SCAN gives MgZrIrTl (F-43m) a volume of 18 Å³/atom. r2SCAN meta-GGA predicts that Y₂ZnAl₃ (P3m1, no. 156) (lattice parameters set to Y₂ZnGa₃ values) has a density of states within about 0.2 eV of the Fermi level of 0.470 states/eV per atom, a Drude plasma energy (mean over directions) of 4.225 eV, a Drude plasma energy (in the basal plane) of 4.148 eV, a Drude plasma energy (along c) of 4.375 eV, a resistivity times mean free path, ρλ (mean over directions) of 15.61 10⁻¹⁶ Ω m² and a resistivity times mean free path, ρλ (in the basal plane) of 16.57 10⁻¹⁶ Ω m². HISS predicts that Ni₂RhAl (P4/mmm, no. 123) (lattice parameters set to Pt₂RhAl values) has a calculated band gap of 0.0 eV. DFT (PBEsol) gives MgSeO₄ (Pmn2₁, no. 31) a volume of 12 Å³/atom. r2SCAN+D3(BJ) gives Rb2NaLi3H6 (C2) a formation energy of -0.4 eV/atom. DFT-LDA gives AlB2-type ScZn₂ a volume of 16 Å³/atom. r2SCAN+rVV10 predicts that CrRh (Pmma) has a formation energy of 0.1 eV/atom. optB88-vdW gives PtS₂Cl₆ (P1̄, no. 2) (pressurized to 8 GPa) a volume of 20 Å³/atom.